First-principles data

Q: What does HISS give for an O vacancy near the interface of SiO2 on Si3N4 (model 2) (4.2 Å into the amorphous SiO2 from interface 1, at a site bonded to 2 Si) (remark: one site in one model; the same calculation in HSE06 missed its lab check)?
A: The effective correlation energy U_eff at charge state +1 is -3.44 eV.

Task: estimate the transition-state theory on r2SCAN on r2SCAN+rVV10 geometries result for one H2O molecule in ZnSnO3 glass (remark: not checked against measurements; a learned potential made the glass; may hold only below about 10^5 Pa; for the intact gas, which may also react with the glass; may be too low, as a cell with no path isn't counted; uncertain by an order of magnitude or more; a real film may be far more permeable).
Answer: log10(permeability in mol/(m s Pa)), 25 °C, dilute gas, median from one supercell -64.5

Task: estimate the LAK on r2SCAN geometries result for a Ga atom (bonded to 4 O; 3.94 Å from the defect) at an O vacancy holding one H (charge -1; as H on metal; the missing O was bonded to 2 In and 2 Zn; nearest metals In at 2.0 Å, Zn at 2.0 Å, In at 2.1 Å, Zn at 2.3 Å and Ga at 3.4 Å) in In-Ga-Zn oxide (amorphous, 2:1:2 metal atomic ratio) (remark: such values missed their lab check; a learned potential made the glass; it may ionize in a larger cell; metals trap two of the electrons, and in HSE06 such forms are almost never as stable as charge +1).
Answer: nuclear quadrupole coupling constant C_Q of ⁷¹Ga 13.1 MHz

Q: What does harmonic transition-state theory on rev-vdW-DF2 give for Hf(NH2)F(a) → Hf(NH2)(a) + F(a) on HfN(100)-Hf/N (remark: this method missed its lab check on barriers)?
A: The log₁₀ of the forward rate constant k_f (s⁻¹) at 200 °C is -4.8, the log₁₀ of the forward rate constant k_f (s⁻¹) at 300 °C is -1.7, the log₁₀ of the forward rate constant k_f (s⁻¹) at 400 °C is 0.4 and the log10 of the reverse rate coefficient in s⁻¹ per surface site at 300 °C, for unit coverages of the reacting species is 6.8.

Task: estimate the PBEsol ΔSCF on r2SCAN+rVV10 geometries result for a C atom (bonded to 2 H and 2 C; one of 2 alike) of intact adsorbed BuPO3H2 on clean Ru(0001) surface (coverage 0.63 per nm²) (remark: its lab check passed, but had no case like this).
Answer: C 1s binding energy (referenced to the Fermi level, calibrated to one measured line) 284.39 eV

Q: What does harmonic transition-state theory on rev-vdW-DF2 give for the reaction Ir(EtCp)(cod)* → Ir(EtCp)* + cod* on Ir(211) precovered with 7.7 NH per nm² (1.82 nm² cell, cod: 1,5-cyclooctadiene) (remark: this method missed its lab check on clean surfaces' barriers; the path may rise further; only an estimate, as no saddle converged; may be too fast, as any rise to the separated fragments isn't counted)?
A: The log10 γ (reaction probability per gas-phase collision with the surface, no blocking by the layer, 300 °C) is -16.6.

Q: What does PBEsol ΔSCF on r2SCAN+rVV10 geometries give for a C atom (in a molecule with no bond to the surface; bonded to 2 H and 2 C; one of 2 alike) of intact adsorbed BuNH2 on α-cristobalite SiO2(101) with 4.9 single silanols per nm² (coverage 0.61 per nm²) (remark: not checked against measurements)?
A: The core-level C 1s binding-energy shift (relative to C bonded to 2 H and 2 C in gaseous BuNH2, a mean over 2 such atoms) is -0.31 eV.

Q: What does r2SCAN meta-GGA give for vanadium on the Ti site in antiferrodistortive SrTiO3 (net spin 0 μB at charge +1 and 1 μB at charge 0) (remark: depends on the cell's size; may include a distortion of the host itself; such values missed their lab check)?
A: The emission FWHM at 0 K for hole capture in charge state 0 is 0.49 eV.

Q: What does HSE06 on r2SCAN geometries give for an O atom (bonded to 2 Ga and 1 Zn; 2.45 Å from the defect) at an O vacancy with one H 3.0 Å away (charge -1; as H on metal; the missing O was bonded to 2 Ga and 2 Zn; the metals nearest to the vacant site are Ga at 1.1 Å, Ga at 1.7 Å, Zn at 2.5 Å, Ga at 3.2 Å and Zn at 3.4 Å) in amorphous Ga-Zn-O with Ga:Zn = 2:1 (remark: such values missed their lab check; a learned potential made the glass; metals trap two of the electrons; includes a lasting rearrangement of the glass)?
A: The ¹⁷O quadrupolar coupling constant C_Q is 5.12 MHz.

Q: What does DFT (PBEsol) give for polar orthorhombic (Pca21) HfO2 with Ca on 6.25% of the cation sites and compensating vacancies on 3.12% of the O sites ((111) film at +2% biaxial strain, one quasi-random Hf30Ca2O62 cell, uniform polarization reversal with oxygen crossing the cation planes, through Pbcm) (remark: not checked against measurements)?
A: The polarization switching barrier is 156.8 meV per formula unit, the energy difference between the reversed and initial states at fixed dopant positions is -1.7 meV per formula unit and the P_sp (half the switching charge along c) is 67.6 μC/cm².

Task: estimate the harmonic transition-state theory on optB88-vdW//rev-vdW-DF2 result for the reaction SiH2I2* → SiHI2* + H* on Si-terminated Mo3Si(110) precovered with 5.9 I per nm² (1.35 nm² cell) (remark: the same calculation in rev-vdW-DF2 missed its lab check on clean surfaces' barriers; the layer rearranges into a higher form than its reference, and a lower one may exist).
Answer: log₁₀ of the forward rate constant k_f (s⁻¹) at 200 °C -0.2, log₁₀ of the forward rate constant k_f (s⁻¹) at 300 °C 1.9, log₁₀ of the forward rate constant k_f (s⁻¹) at 400 °C 3.4 and log10 of the reverse rate coefficient in s⁻¹ per surface site at 300 °C, for unit coverages of the reacting species 10.7

Q: What does r2SCAN meta-GGA give for an O atom (bonded to 2 In and 2 Zn; 3.13 Å from the defect) at an O vacancy (charge +2; the missing O was bonded to 1 Ga and 3 Zn; nearest metals Zn at 2.2 Å, Zn at 2.3 Å, Zn at 2.3 Å, Ga at 2.7 Å and Zn at 3.2 Å) in amorphous In-Ga-Zn oxide (In:Ga:Zn = 1:1:2) (remark: such values missed their lab check; a learned potential made the glass)?
A: The ¹⁷O quadrupolar coupling constant C_Q is 2.13 MHz and the EFG asymmetry parameter η is 0.81.

Task: estimate the result of a collision-limit estimate on ωB97M(2)//PBE0-D3(BJ) with Lindemann falloff for the gas-phase reaction CH3CH2N(CH3)CH3 → N(CH3)2 + C2H5 (remark: not checked against measurements).
Answer: log10 of the upper limit to the rate constant in s⁻¹ at 300 °C in 100 Pa of N2 -9.9

Q: What does RPBE//rev-vdW-DF2 give for the reaction Si2H6* → 2 SiH3* on Si-terminated PtSi(011) (axes b < a < c) precovered with 6.3 Cl per nm² (1.58 nm² cell) (remark: not checked against measurements; the surface itself rearranges)?
A: The energy of reaction with all species adsorbed separately is 0.55 eV.

Q: What does r2SCAN+rVV10 give for the band of the O-H stretch of hydrogen-bonded OH bonded to two Hf (the lower in wavenumber of 2 such; one mode per cell) at the reacting site after the step O-H* + MoO2Cl2 → O-MoO2Cl* + HCl on amorphous HfO2 with 6.7 OH/nm² (1.2 nm² cell) (remark: one small patch, and a learned potential made the glass; the product may have lower forms)?
A: The mean bond distance of the stretching bonds is 0.972 Å, the Cartesian IFC between the bonded atoms in the bond direction is 44.0 eV/Å² and the H-bond length d(H···Cl) is 2.26 Å.

Q: What does rev-vdW-DF2 give for an adlayer of CH3CH(CH2)CH3 on Al/Cu-terminated θ-CuAl2(101) (1.41 nm² cell) (remark: the surface itself rearranges)?
A: The work function for an areal density of 5.0 adsorbates per nm² is 3.90 eV, the mean Bader charge per adsorbate at 5.0 per nm² is -0.67 e, the work function for an areal density of 5.7 adsorbates per nm² is 3.90 eV and the mean Bader charge per adsorbate at 5.7 per nm² is -0.67 e.

Q: What does PW6B95-D3(BJ)//ωB97X-D3(BJ) give for the RuH(PF3)4···NH3 product complex formed by gas-phase abstraction from RuH2(PF3)4 by NH2 (doublet) (remark: not checked against measurements)?
A: The enthalpy at 298 K with respect to the infinitely separated reactants is -159.8 kJ/mol.

Task: estimate the r2SCAN meta-GGA result for interstitial Au in a-SiCN:H with 39 at.% H (charge -1, mean over cells' lowest sites) (remark: the glass is a bond-switching model).
Answer: atoms-in-molecules (AIM) charge on Au -0.53 e and total spin magnetic moment 0.0 μB

Task: estimate the r2SCAN meta-GGA result for a complex of Zr on the Al site and Hf on the Al site (Zr_Al–Hf_Al) in α-Al2O3 (space group R-3c, No. 167) (in its lowest form at each charge) (remark: the supercell may bias an open shell's anisotropy; not checked against measurements).
Answer: rate of change of the formation energy with equibiaxial tensile strain in (001), charge +1, Fermi level at the top of the valence band -573 meV/% and rate of change of formation energy with axial tensile strain, stress applied along [100] only, charge +1, electron chemical potential at the valence band maximum -202 meV/%

Task: estimate the PBEsol on HSE06 geometries result for a complex of N on the O site and Al on the Mg site (N_O–Al_Mg) in periclase (MgO) (charge +1, spin 1/2, about C2v symmetry, nucleus: O with 1 Al at 1.99 Å and 5 Mg at 2.10 to 2.24 Å, 2.81 Å from the atom with the most spin, mean of 4 alike).
Answer: ¹⁷O A_iso -0.70 MHz, ¹⁷O anisotropic hfi parameter (A∥ − a)/2 -3.33 MHz, oxygen-17 quadrupole coupling constant (QCC) -1.52 MHz and atomic spin population (Voronoi partitioning) 0.018 electrons

Q: What does rev-vdW-DF2 give for the surface reaction SiBrI2(ads) → SiI2(ads) + Br(ads) on C49-TiSi2(021) with Si termination (lattice parameters a < c < b) (remark: this method missed its lab check; the surface itself rearranges; an adsorbate has partly split)?
A: The transition-state energy relative to the adsorbed reactant is 0.39 eV.

Q: What does r2SCAN molecular dynamics give for one impact of a neutral 5 eV Cl atom on WS2 in the monolayer limit (incident along the normal, on a line that passes 0.49 Å from S at the top and 1.42 Å from W 1.6 Å below the top, slab at 0 K, depths below the host's highest atom, negative above it) (remark: one trajectory, not a mean)?
A: The projectile depth in the 1.3 fs snapshot is -3.68 Å, the projectile depth in the 13 fs snapshot is -3.05 Å, the projectile depth in the 24.4 fs snapshot is -2.42 Å, the projectile depth in the 36.1 fs snapshot is -1.79 Å, the projectile depth in the 44.6 fs snapshot is -1.46 Å and the projectile depth in the 70.2 fs snapshot is -1.41 Å.

Q: What does DD-PBE0 on HSE06 geometries give for interstitial Ta in zinc-blende GaAs (space group F-43m) (charge +1, spin 1, about C3v symmetry, nucleus: As with 4 Ga at 2.45 to 2.59 Å and 1 Ta at 2.89 Å, 2.89 Å from the atom with the most spin, mean of 3 alike) (remark: the isotropic part lacks core polarization)?
A: The Fermi contact hyperfine constant of ⁷⁵As is -13.0 MHz and the ⁷⁵As dipolar hyperfine coupling A_dip (A∥ = A_iso + 2A_dip) is 7.38 MHz.

Q: What does PBEsol on HSE06 geometries give for Zr on La's site next to a vacancy of O in hexagonal La2O3 (space group P-3m1) (charge 0, spin 1/2, on the O site with 4 La at a mean 2.39 Å, about Cs symmetry, nucleus: La with 6 O at 2.37 to 2.78 Å, 3.51 Å from the atom with the most spin, mean of 2 alike) (remark: hardly checked against measurements for such a metal; this charge is never the stable one; the orbital term is left out, and may be large; the isotropic part lacks core polarization)?
A: The A_iso(¹³⁹La) is 9.13 MHz and the anisotropic ¹³⁹La hyperfine coupling constant b (A∥ = a + 2b) is -4.26 MHz.

Task: estimate the r2SCAN meta-GGA result for interstitial Cr in HfZrO4 (space group P21) (an ordered alloy) (remark: a lower state may be missing).
Answer: N_unpaired (q = +5) 1, N_unpaired (q = +4) 2, N_unpaired (q = +3) 3, N_unpaired (q = +2) 2, N_unpaired (q = -1) 1 and N_unpaired (q = -2) 0.0

Task: estimate the binary-encounter-Bethe (BEB) theory on G0W0 levels//ωB97X-D3(BJ) result for gaseous SiPh(OMe) (name: methoxo(phenyl)silicon) (remark: not checked against measurements).
Answer: electron-impact TICS at 70 eV 22.5 Å², electron-impact TICS at 100 eV 21.7 Å², electron-impact TICS at 200 eV 17.0 Å², electron-impact TICS at 500 eV 9.89 Å² and electron-impact TICS at 1000 eV 5.97 Å²

Task: estimate the r2SCAN meta-GGA result for Sc on Si's site next to Ti on Si's site in 4H-SiC (space group P63mc) (4H polytype, charge -1, on the Si site with 4 C at 1.88 to 1.89 Å, atom: Ti with 4 C at 1.92 to 2.03 Å, part of the defect).
Answer: ground-state Bader charge of Ti 1.74 e

Task: estimate the HSE06 hybrid DFT result for substitutional nitrogen (N_O) with additional hydrogen near the a-Al2O3/a-InGa3Zn2O8 heterointerface (2.5 Å into the amorphous InGa3Zn2O8 from interface 1) (remark: one site in one model; a metastable level; the glass itself may hold the carrier; the passivant doesn't stay bonded at the defect; includes a wider rearrangement of the stack; an unsure charge correction; this method missed its lab check).
Answer: (+6/+5) charge transition level above the VBM of amorphous InGa3Zn2O8 2.15 eV, (+5/+4) charge transition level above the VBM of amorphous InGa3Zn2O8 2.15 eV, (+4/+3) charge transition level above the VBM of amorphous InGa3Zn2O8 2.47 eV, (+3/+2) charge transition level above the VBM of amorphous InGa3Zn2O8 2.47 eV and (+2/+1) charge transition level above the VBM of amorphous InGa3Zn2O8 2.55 eV

Task: estimate the r2SCAN meta-GGA result for an O atom (bonded to 3 In; 3.03 Å from the defect) at an O vacancy (charge 0; the missing O was bonded to 3 In; nearest metals In at 1.9 Å, In at 2.0 Å, In at 2.3 Å, In at 2.5 Å and In at 3.4 Å) in In2O3 in the amorphous phase (remark: not checked against measurements; a learned potential made the glass; it may ionize in a larger cell; includes a lasting rearrangement of the glass; with the core hole its sign may differ).
Answer: initial-state O 1s core-level shift (CLS) from the mean O binding energy in the defect-free film 0.28 eV and defect-induced initial-state shift in the O 1s binding energy of the same atom 0.37 eV

Q: What does HSE06 hybrid DFT give for an O vacancy with added F near the interface of SiO2 on the polar faces of 4H-SiC (0.7 Å into the amorphous SiO2 from interface 2, the C face, (000-1), of 4H-SiC against SiO2) (remark: one site in one model; its depth differs with its charge; this method missed its lab check)?
A: The thermodynamic transition level ε(0/-1) relative to the 4H-SiC valence band maximum is 1.80 eV.

Q: What does r2SCAN ΔSCF on r2SCAN+rVV10 geometries give for a surface Mo atom (bonded to O and 10 Mo, and to C of the adsorbate; 1.1 Å below the adsorbate-free surface's top heavy atom) beside intact adsorbed CF2 on Mo(110)-(2×1) with 0.5 ML of O in threefold hollow sites (coverage 0.89 per nm²) (remark: its lab check passed, but had no case like this)?
A: The Mo 3d5/2 binding energy (referenced to the Fermi level, calibrated to one measured line) is 227.99 eV, the Mo 3d5/2 core-level shift with respect to the substrate line is 0.09 eV, the Mo 3d5/2 XPS shift due to initial-state effects, measured from the substrate's own peak is 0.12 eV and the final-state component of the Mo 3d5/2 CLS (referenced to the substrate line) is -0.03 eV.

Task: estimate the r2SCAN meta-GGA result for an added Cd atom in MoC (space group P-6m2) (having taken the site of one C, which it pushed off).
Answer: partial charge on cadmium from Bader analysis -0.02 e, Cd magnetic moment 0 μB, relaxation volume 21.4 Å^3, closest Cd-C contact 2.07 Å and closest Cd-Mo contact 2.34 Å